r²SCAN+rVV10 run on thallium tantalum selenide (space group I-43m, No. 217) finished: formation energy = -0.7 eV per atom
r2SCAN meta-GGA run on LuSbO3 (space group Pnma, No. 62) finished: formation energy = -2.5 eV per atom